Simulation summary

[rev-vdW-DF2] Ti3AlC2 (P63/mmc) (remark: the same as without the splitting, since it is a metal in rev-vdW-DF2): highest phonon at Γ with LO-TO splitting = 663 cm⁻¹
[revPBE] Cl4 O1 W1 (No. 79): highest phonon at Γ with LO-TO splitting = 1012 cm⁻¹
[r2SCAN+D3] hexagonal CuS (remark: the same as without the splitting, since it is a metal in r²SCAN+D3): highest phonon at Γ with LO-TO splitting = 461 cm⁻¹
[rev-vdW-DF2] Si (remark: the same as without the splitting, since it has no polar mode): highest phonon at Γ with LO-TO splitting = 506 cm⁻¹; vs experiment: zone-centre LO phonon = 520 cm⁻¹ (Raman scattering)
[DFT-LDA] rocksalt PbTe: highest phonon at Γ with LO-TO splitting = 114 cm⁻¹, LO phonon at Γ = 114 cm⁻¹; vs experiment: zone-centre LO phonon = 114 cm⁻¹ (temperature-independent, neutron scattering and tunneling)
[BLYP] Al2W3O12 (Pbcn): highest phonon at Γ with LO-TO splitting = 1002 cm⁻¹
[BLYP] ErPO4 (I41/amd): highest phonon at Γ with LO-TO splitting = 1120 cm⁻¹
[r2SCAN-L] AlTi4N3 (P63/mmc) (remark: the same as without the splitting, since it is a metal in r²SCAN-L): highest phonon at Γ with LO-TO splitting = 605 cm⁻¹
[DFT (PBEsol)] SiP2O7 (Pa-3): highest phonon at Γ with LO-TO splitting = 1327 cm⁻¹
[DFT-LDA] alpha-Na₂IrO₃ (remark: the same as without the splitting, since it is a metal in LDA): highest phonon at Γ with LO-TO splitting = 544 cm⁻¹
[RPBE] Cl1 Tl1 (No. 221): highest phonon at Γ with LO-TO splitting = 134 cm⁻¹, LO phonon at Γ = 134 cm⁻¹; vs experiment: zone-centre LO phonon = 158 cm⁻¹ (infrared reflectivity oscillator fit)
[r2SCAN, harmonic] scheelite-type SrMoO₄: highest phonon at Γ with LO-TO splitting = 917 cm⁻¹
[r2SCAN+D4] F4 Li1 Y1 (No. 88): highest phonon at Γ with LO-TO splitting = 592 cm⁻¹
[BLYP] rocksalt CoO (remark: the same as without the splitting, since it is a metal in BLYP): highest phonon at Γ with LO-TO splitting = 324 cm⁻¹; vs experiment: zone-centre LO phonon = 520 cm⁻¹ (rock-salt, neutron scattering)
[DFT (PBEsol)] Bi1 Cu3 S3 (No. 19) (remark: it relaxed far from the starting structure): highest phonon at Γ with LO-TO splitting = 355 cm⁻¹
[DFT (PBE)] rutile ZnF2 (P42/mnm): highest phonon at Γ with LO-TO splitting = 480 cm⁻¹
[revPBE+D3] cubic BaZrO₃ (No. 221): highest phonon at Γ with LO-TO splitting = 682 cm⁻¹
[DFT (r2SCAN)] cubic double perovskite Ba₂MgWO₆: highest phonon at Γ with LO-TO splitting = 815 cm⁻¹
[rVV10] S1 Si1 Zr1 (No. 129) (remark: the same as without the splitting, since it is a metal in rVV10): highest phonon at Γ with LO-TO splitting = 334 cm⁻¹
[r2SCAN0] stibnite-type Bi₂S₃: highest phonon at Γ with LO-TO splitting = 326 cm⁻¹
[HSE06+D3] zincblende CuCl (No. 216): highest phonon at Γ with LO-TO splitting = 215 cm⁻¹, LO phonon at Γ = 215 cm⁻¹; vs experiment: zone-centre LO phonon = 207 cm⁻¹ (zincblende)
[DFT (r2SCAN)] ilmenite-type MnTiO₃ (remark: with HSE06's ε∞): highest phonon at Γ with LO-TO splitting = 770 cm⁻¹
[DFT (r2SCAN)] LiH (Fm-3m): highest phonon at Γ with LO-TO splitting = 1130 cm⁻¹, LO phonon at Γ = 1130 cm⁻¹; vs experiment: zone-centre LO phonon = 140 meV
[BEEF-vdW] monoclinic BiMnO₃ (No. 15) (remark: the same as without the splitting, since it is a metal in BEEF-vdW): highest phonon at Γ with LO-TO splitting = 503 cm⁻¹